* Pd4CoCu3O8 (R-3m): DFT-PBEsol (remark: doubtful) mixing energy relative to PdCoO2 and PdCuO2 in the R-3m structure -2.633 meV atom⁻¹
* Rh2Ni3(10-11) (R-3m), 8.9 Å thick: DFT-r2SCAN (remark: doubtful) work function φ 4.60 eV
* Sc4AgZn (P4/mmm), Al substituting for Zn, 1 in 4: DFT-r2SCAN substitution energy E_sub -0.18 eV
* ordered Cd0.5Zn0.5Se0.25Te0.75 (Pm): DFT-HSE06 calculated widest band gap in the vicinity of the Fermi level 1.653 eV, calculated energy gap between occupied and unoccupied states 1.653 eV
* CaAu8Al4 (C2/m), Si atom occupying an Al lattice site, 1 of 8 replaced: DFT-PBEsol electronic DOS in a window of about ±0.4 eV centered on the Fermi energy 0.307 states/eV per atom
* HfTiCu3 (P4/nmm): MACE-MPA-0 (machine-learned potential) frequency of the lowest Γ-point optical mode (negative values denote imaginary frequencies) 52.48 cm⁻¹
* Ti2RuB2 (P4/mbm): DFT-r2SCAN electronic DOS in a window of about ±0.4 eV centered on the Fermi energy 0.232 states/eV per atom
* ordered AgSn0.5Ge0.5SiP3 (P1): HISS volume per atom 20.7 Å³/atom
* PdZrAs2 (P4/nmm), (100) surface, 13.5 Å film: DFT-PBEsol electronic DOS in a window of about ±0.2 eV centered on the Fermi energy 0.619 states/eV per atom
* Cu3Al4(11-20) (R-3m), 4.2 Å thick: DFT-r2SCAN average nearest-neighbor distance 2.535 Å, film thickness measured between the outermost atomic centers 2.813 Å, shortest interatomic contact 2.481 Å
* ordered BaSe0.25Te0.75 (Pmmm), P atom occupying a Te lattice site (site 2 of 2), 1 of 12 replaced: optB88-vdW cell spin magnetic moment 1 μB, max. atomic spin moment ms 0.548 μB
* CaRhSi(100) (P4/nmm), 8.2 Å thick: DFT (LDA) electronic DOS in a window of about ±0.2 eV centered on the Fermi energy 0.578 states/eV per atom
* BaAs3(001) (P2_1/c), 8.5 Å thick: DFT-PBEsol valence band maximum below the vacuum level 3.67 eV
* V3Ru2 (P4/mmm): DFT-PBEsol single-crystal elastic constant C33 405.9 GPa, single-crystal elastic constant C44 85.33 GPa, VRH Poisson's ratio 0.341, aggregate compressional wave velocity VP 6.531 km s⁻¹, transverse acoustic velocity vT in polycrystalline form 3.209 km s⁻¹, ΘD (elastic) 456.0 K
* La3VAlS7 (P6_3): PBE0 (remark: not the ground state) calculated widest band gap in the vicinity of the Fermi level 2.711 eV, calculated energy gap between occupied and unoccupied states 2.711 eV, max. atomic spin moment ms 2.518 μB
* Fe2Co2Ni (I4mm): DFT-HSE06 magnetic moment per atom 2.05 Bohr magnetons per atom